Within HSE06 ΔSCF on r2SCAN+rVV10 geometries, an O atom (bonded to N and Si of the surface) of reacted atomic O (turned into H2NO (with NH2 from the slab, on Si)) on α-cristobalite SiO2(101) with 4.9 NH2 per nm² (coverage 0.61 per nm²) (remark: not checked against measurements; one of several forms of this termination; the surface is metastable, as it has a lower form; other products may be lower) is found to have an EB(O 1s) − EB(O 1s of O bonded to 2 H in gas-phase H2O) of -2.76 eV.